Formula  Symmetry  System  Method  V_Ca hopping barrier E_mig for the easiest percolating pathway [eV]
ordered Sr0.75Ca2.25N2  R-3  ion: Ca, by: vacancy, directions: 1  r²SCAN+U (on a learned potential's structures, which DFT didn't relax again where its forces were small, with any size correction from that potential's own relaxations)  1.10